Calculations on Mn segregated at the Σ9 (114)[1-10] symmetric tilt grain boundary in fcc Cu (one solute atom per 1.08 nm²) with GGA-PBEsol (remark: the same calculation in r2SCAN missed its lab check) yield an energy change on moving the solute from a substitutional site in bulk Cu to the most stable segregation site of -0.19 eV.
With r²SCAN, we obtain for interfacial Ru in the Cu(111)/Ti-TiN(111) coincidence interface (Ti-terminated TiN) (substituting on the most compressed Cu site, one solute atom per 0.66 nm², matched at 4:3 surface cells, rotated by 30°, TiN strained by -2.4% and -2.4%) (remark: not checked against measurements; an idealized interface, with no sites tried inside the TiN) a segregation energy relative to a substitutional site in bulk Cu (negative = favorable segregation) of -0.09 eV.
Calculations on Zn at the coincidence interface of Cu(111) with Ta-terminated WC-type TaN(0001) (one solute atom per 0.66 nm², matched at 4:3 surface cells, rotated by 30°, TaN strained by -0.6% and -0.6%) with r²SCAN (remark: not checked against measurements; an idealized interface, with no sites tried inside the TaN) yield an energy change on moving the solute from a substitutional site in bulk Cu to the most stable segregation site of -0.06 eV.